Calculated properties

Crystal & System & Theory & Remark & Result \\
\hline
amorphous In-Ga oxide (In:Ga = 1:1) & O atom (bonded to 2 In and 1 Ga; 3.68 Å from the defect) at an O vacancy holding two H (charge 0; as two H on metals; the missing O was bonded to 2 In and 1 Ga; nearest metals Ga at 1.9 Å, In at 2.1 Å, In at 2.2 Å, Ga at 3.6 Å and In at 3.7 Å) & LAK on r2SCAN geometries & such values missed their lab check; a learned potential made the glass & quadrupole coupling C_Q of ¹⁷O 6.03 MHz \\
amorphous mixed oxide of indium, gallium and zinc in the atomic proportions 1:3:2 & O atom (bonded to 3 Ga at 1.80 to 1.93 Å), quenched sample no. 7, free of defects & r2SCAN with semicore states & such values missed their lab check; a learned potential made the glass & quadrupole coupling C_Q of ¹⁷O 4.97 MHz \\
amorphous InGaZnO4 & O atom (bonded to 2 In and 1 Ga at 1.88 to 2.27 Å), defect-free, quenched sample 6 & LAK on r2SCAN geometries & such values missed their lab check; a learned potential made the glass & quadrupole coupling C_Q of ¹⁷O 5.22 MHz \\
amorphous oxide of In and Zn in the atomic ratio 5:1 & O atom (bonded to 3 In and 1 Zn at 2.08 to 2.35 Å), quenched sample no. 2, free of defects & DFT (r2SCAN) & such values missed their lab check; a learned potential made the glass; the sign means little, as η is near 1 & quadrupole coupling C_Q of ¹⁷O 2.23 MHz; field-gradient asymmetry η 0.99 \\
amorphous Ga₂O₃ & O atom (neighbours Ga at 1.86 Å (which has 4 O), Ga at 1.88 Å (5 O), Ga at 2.00 Å (6 O); H at 2.19 Å; 2.19 Å from the defect) at an O vacancy holding two H (charge 0; as two H on metals; the missing O was bonded to 4 Ga; nearest metals Ga at 1.8 Å, Ga at 2.1 Å, Ga at 2.2 Å, Ga at 2.3 Å and Ga at 3.2 Å) & LAK on r2SCAN geometries & such values missed their lab check; a learned potential made the glass & quadrupole coupling C_Q of ¹⁷O 4.88 MHz; field-gradient asymmetry η 0.41 \\
amorphous mixed oxide of indium, gallium and zinc in the atomic proportions 2:1:1 & O atom (bonded to 2 In, 1 Ga and 1 Zn; to 1 In, 1 Ga and 1 Zn without the defect; 3.18 Å from the defect) at an O vacancy (charge 0; the missing O was bonded to 2 In and 2 Zn; nearest metals Zn at 1.6 Å, Zn at 1.9 Å, In at 2.1 Å, In at 2.5 Å and Ga at 3.4 Å) & DFT (r2SCAN) & such values missed their lab check; a learned potential made the glass & quadrupole coupling C_Q of ¹⁷O -3.11 MHz; field-gradient asymmetry η 0.73 \\
amorphous oxide of In and Ga in the atomic ratio 3:1 & O atom (bonded to 3 In; 3.06 Å from the defect) at interstitial H (charge -1; as H on metal; nearest metals In at 1.8 Å, In at 1.9 Å, Ga at 2.8 Å, Ga at 3.0 Å and Ga at 3.7 Å) & DFT (r2SCAN) & such values missed their lab check; a learned potential made the glass; usually not the lowest form at this charge & quadrupole coupling C_Q of ¹⁷O 5.20 MHz; field-gradient asymmetry η 0.40 \\
amorphous oxide of In and Zn in the atomic ratio 1:3 & O atom (bonded to 2 In and 2 Zn at 1.95 to 2.15 Å), quenched sample no. 3, free of defects & DFT (r2SCAN) & such values missed their lab check; a learned potential made the glass; the sign means little, as η is near 1 & quadrupole coupling C_Q of ¹⁷O 2.72 MHz; field-gradient asymmetry η 0.95 \\
amorphous mixed oxide of indium, gallium and zinc in the atomic proportions 1:2:1 & O atom (bonded to 2 In and 2 Zn; 3.06 Å from the defect) at an O vacancy holding one H (charge -1; as H on metal; the missing O was bonded to 1 In, 2 Ga and 1 Zn; nearest metals Zn at 1.8 Å, In at 2.2 Å, Ga at 2.4 Å, Ga at 3.1 Å and Zn at 3.4 Å) & LAK on r2SCAN geometries & such values missed their lab check; a learned potential made the glass; it may ionize in a larger cell; metals trap two of the electrons, and in HSE06 such forms are almost never as stable as charge +1 & quadrupole coupling C_Q of ¹⁷O -1.57 MHz \\
amorphous mixed oxide of indium, gallium and zinc in the atomic proportions 3:1:2 & O atom (bonded to 2 In and 1 Ga at 1.80 to 2.24 Å), quenched sample no. 3, free of defects & r2SCAN with semicore states & such values missed their lab check; a learned potential made the glass & quadrupole coupling C_Q of ¹⁷O 4.95 MHz \\
amorphous mixed oxide of indium, gallium and zinc in the atomic proportions 5:1:6 & O atom (bonded to 3 In and 2 Zn; to 3 In and 1 Zn without the defect; 2.42 Å from the defect) at an O vacancy holding one H (charge +1; as H on metal; the missing O was bonded to 2 In and 2 Zn; nearest metals Zn at 2.0 Å, In at 2.3 Å, Zn at 2.4 Å, In at 2.5 Å and Zn at 2.9 Å) & HSE06 on r2SCAN geometries & such values missed their lab check; a learned potential made the glass & quadrupole coupling C_Q of ¹⁷O 1.97 MHz \\
amorphous mixed oxide of indium, gallium and zinc in the atomic proportions 1:4:1 & O atom (bonded to 1 In, 1 Ga and 1 Zn; 2.76 Å from the defect) at an O vacancy holding two H (charge +2; as one H on metal and a hydroxyl; the missing O was bonded to 3 Ga; nearest metals Ga at 1.8 Å, Ga at 2.4 Å, Ga at 2.8 Å, Ga at 2.9 Å and Ga at 3.1 Å) & LAK on r2SCAN geometries & such values missed their lab check; a learned potential made the glass & quadrupole coupling C_Q of ¹⁷O 5.28 MHz \\